Task: estimate the SevenNet-l3i5 (machine-learned potential) result for the ordered SnSe0.5Te0.5 (11-20) surface in R-3m, no. 166 (8.6 Å slab).
Answer: surface energy per unit area 0.2 J/m^2

Task: estimate the GGA-PBEsol result for chalcopyrite AgAlTe2.
Answer: incompressibility 50 GPa

Task: estimate the GGA-PBEsol result for the CrB-type YGe (010) surface (5.4 Å slab).
Answer: surface energy per unit area 1.1 J/m^2

Q: What does WC give for ZrAlN2 in P-3m1?
A: The density of states within about 0.4 eV of the Fermi energy is 0.243 states/eV per atom.